Computed values

With r2SCAN meta-GGA, we obtain for K3TcO2C4N4 (P-1) a strongest IR peak position of 778 cm-1, an IR intensity of the most intense mode of 1003 km/mol, an IR intensity summed over all modes of 2530 km/mol and a frequency of the highest polar LO mode of 2174 cm-1.

With HSE06 + SOC, we obtain for holes in InSe (I4/mmm) a maximum power factor divided by relaxation time at room temperature with a Seebeck coefficient magnitude of at least 100 μV/K of 8.4 ×10¹⁰ W/(m K² s) and a maximum power factor divided by relaxation time at 600 K with a Seebeck coefficient magnitude of at least 100 μV/K of 30 ×10¹⁰ W/(m K² s).

Calculations on Lu2O3 (R-3c) with r2SCAN meta-GGA yield a u_rms,∥c(Lu, 298 K) of 0.066 angstrom, a root-mean-square displacement of lutetium perpendicular to the c axis at 298 K of 0.062 angstrom, a u_rms,∥c(O, 298 K) of 0.080 angstrom and a root-mean-square displacement of oxygen perpendicular to the c axis at 298 K of 0.073 angstrom.

With r2SCAN meta-GGA, we obtain for Al2CuIr (Cmme) a wavenumber shift per unit pressure of the highest-lying mode of 3.5 cm-1/GPa, a Grüneisen parameter of the highest-frequency mode of 1.30, a minimum mode Grüneisen parameter for frequencies at or above 50 cm-1 of 1.3 and a B of 192 GPa.

Calculations on GaMg2CuSe4 (I-42m) with r2SCAN meta-GGA yield a peak center of the strongest Raman line of 167 cm-1, a Raman peak area percent (strongest line) of 45, a Raman efficiency of the strongest peak of 2900 ×10⁻⁹ per cm per sr, a total Raman scattering efficiency of 6500 ×10⁻⁹ per cm per sr and an average electronic dielectric constant of 6.14.

Calculations on V2B3 (Cmcm) with r2SCAN meta-GGA yield a temperature coefficient of resistance (TCR) at room temperature of 0.49 % per K, a specific electrical resistance at 77 K of 0.48 uOhm cm, a 300 K resistivity of a 8 nm line along the most conductive of the three axes of 20 uOhm cm, an electronic mean free path λ at room temperature weighted by contribution to the current of 8.7 nm, a Drude momentum relaxation time at room temperature of 18 fs and a κel at room temperature from the Wiedemann–Franz relation of 56 W/(m K).

Calculations on BaTe2 (I4/mcm) with HSE06 hybrid DFT yield a clamped-ion dielectric permittivity ε(∞) of 7.14, a refractive index n of 2.67, a double refraction of 0.528, a sub-bandgap reflectance of 0.207 and an electronic dipole polarizability of 18.6 Å³ per formula unit.

Calculations on TiGa4O8 (C2/m) (at 600 kelvin) with r2SCAN meta-GGA yield an ω at 50% κph accumulation (100 nm grains) of 113 cm-1 and an ω at 90% κph accumulation (100 nm grains) of 290 cm-1.